Simulation summary

We ran harmonic transition-state theory on RPBE//rev-vdW-DF2 on CF3CHO* → CF3CO* + H* on Ir(111) already carrying 2.9 × 10¹⁴ I adatoms/cm² (1.03 nm² surface supercell) (remark: only an estimate, as no saddle converged) and found that its log10 kf(200 °C) in s⁻¹ is 12.3, its log10 kf(300 °C) in s⁻¹ is 12.4, its log10 kf(400 °C) in s⁻¹ is 12.5 and its log10 of the reverse reaction rate per site in s⁻¹ at unit coverages and 300 °C is 7.7. When the reaction N2O* → N2* + O* on Ru(0001) precovered with 5.9 Cl per nm² (1.02 nm² cell) is calculated with harmonic transition-state theory on rev-vdW-DF2 (remark: this method missed its lab check on clean surfaces' barriers; the saddle is mainly another motion than the bond's breaking), the log10 kf(200 °C) in s⁻¹ is 4.6, the log10 kf(300 °C) in s⁻¹ is 5.9, the log10 kf(400 °C) in s⁻¹ is 6.8, the log10 of the reverse reaction rate per site in s⁻¹ at unit coverages and 300 °C is -19.3 and the log10 of the unblocked reaction probability per gas-surface encounter at 300 °C (no blocking by the layer) is -3.6. We ran harmonic transition-state theory on rev-vdW-DF2 on N2O* dissociating to NO* + N* on Rh(111) at 2.5 Me-amd/nm² (1.57 nm² cell, Me-amd: N,N'-dimethylacetamidinate) (remark: this method missed its lab check on clean surfaces' barriers) and found that its log10 kf(200 °C) in s⁻¹ is 10.3, its log10 kf(300 °C) in s⁻¹ is 10.7, its log10 kf(400 °C) in s⁻¹ is 11.0, its log10 of the reverse reaction rate per site in s⁻¹ at unit coverages and 300 °C is -5.1 and its log10 of the unblocked reaction probability per gas-surface encounter at 300 °C (no blocking by the layer) is 0.0.